crystal; system; theory; remark; result
product complex of the gas-phase silylation Ni(Me-amd)2 + Si2H6 → Ni(Me-amd)(SiH3) + SiH3N(C(CH3)(NCH3))(CH3); "singlet; Me-amd: N,N'-dimethylacetamidinate"; PW6B95-D3(BJ)//ωB97X-D3(BJ); not checked against measurements; enthalpy at 298 K with respect to the infinitely separated reactants -71.3 kJ mol⁻¹
baddeleyite-type hafnium dioxide; nitrogen-on-oxygen substitution adjacent to a barium-on-hafnium substitution, charge +2, spin 1/2, on the O site with 3 Hf at a mean 2.08 Å, about C1 symmetry, nucleus: O with 3 Hf at 2.06 to 2.10 Å, 2.53 Å from the atom with the most spin; r2SCAN on HSE06 geometries; -; "¹⁷O quadrupole coupling constant -0.99 MHz; net unpaired spin inside the atomic Voronoi polyhedron 0.026 electrons"
bare Ru(0001); Si atom (bonded to 4 Br) of intact adsorbed SiBr4, coverage 0.99 per nm²; r2SCAN ΔSCF on r2SCAN+rVV10 geometries; "not checked against measurements; at best metastable, as a reacted form is lower"; "work-function-corrected Si 2p3/2 binding energy shift vs. Si with 4 bonded Br neighbours in SiBr4 vapour (Φ of the adsorbate-free surface added) -2.88 eV; Si 2p3/2 binding-energy shift excluding final-state relaxation, with the pre-adsorption surface work function added (reference: Si bonded to 4 Br in gas-phase SiBr4) 0.65 eV; final-state (FS) term of the Si 2p3/2 CLS (ref. Si bound to 4 Br in SiBr4 gas, adsorbate-free surface WF added) -3.53 eV"
water attack on the Si-O linkage in the SiF3-OSiH3 cluster (a model of SiO2), assisted by acetic acid, in aqueous solution; microsolvated by 3 extra waters, 1 mol/L etchant, associative route; LC-ωPBE-D3(BJ)/SMD//B3LYP-D4; "this method missed its lab check; the change with temperature is unreliable"; common logarithm of the transition-state theory (TST) rate per bond per second in 1 molar etchant at 80 °C 7.2